Simulation summary

Within r2SCAN + T-matrix and Boltzmann transport, W on the C site (W$_\text{C}$) in 4H-carborundum (4H polytype, hexagonal (h) C site, charge +2, W relaxed off the site, like an interstitial beside a vacancy, no free-carrier scattering, 1e20 defects/cm³, averaged over directions) (remark: this method missed its lab check on dopants that give free carriers; the defect's scattering is probably a little low) is found to have a lattice thermal conductivity at room temperature with a boundary scattering length of 20 nm of 19.6 W/m-K, a lattice thermal conductivity at room temperature with a boundary scattering length of 100 nm of 32.7 W/m-K and a lattice thermal conductivity at room temperature with a boundary scattering length of 1000 nm of 43.4 W/m-K. A surface O atom (bonded to H and Ga, and to Si of the adsorbate; donating an H bond to O; 0.2 Å above the adsorbate-free surface's top heavy atom) beside the adsorbed product of the step O-H* + Si2Cl6 → O-Si(SiCl3)Cl2* + HCl (SiCl3 = trichlorosilyl) on hydroxylated β-Ga$_2$O$_3$(010) surface with 5.8 terminal and 5.8 bridging OH groups per nm² (coverage 0.73 per nm²) was studied in r2SCAN on r2SCAN+rVV10 geometries (remark: the product may have lower forms), where its ground-state q$_{Bader}$(O) equals -1.47 e and its Bader atomic charge q(O) in the core-hole final state, hole charge counted equals -0.96 e. I loss from adsorbed AlI$_3$ to give AlI$_2$* and I* on the Al/Ni termination of NiAl(110) after preadsorption of 3.2 PF$_3$/nm² (0.94 nm² cell) was studied in rev-vdW-DF2 (remark: the saddle has no imaginary mode on a rigid slab; the layer rearranges into a higher form than its reference, and a lower one may exist; an earlier saddle may be higher), where its Al-I bond length in the transition state (breaking bond) equals 3.33 Å, its total net Bader charge of the adsorbed species in the TS geometry equals 0.10 e and its ΔE$_{ZPE}$‡ for the forward reaction equals 0.00 eV. Cleavage fracture on (111) planes in Pb (metallic lead) [#225] (cut between atomic planes 2.88 Å apart) was studied in PBEsol on rescaled r2SCAN geometries (remark: not checked against measurements), where its relaxed work of separation W$_{sep}$ in the 1×1 surface cell (both surfaces combined) equals 0.741 J/m2, its sum of the unrelaxed surface energies of the two cleavage faces (γ$_1$ + γ$_2$) equals 0.782 J/m2 and its maximum traction under rigid separation (estimated at the r2SCAN peak-traction opening) equals 5.01 GPa.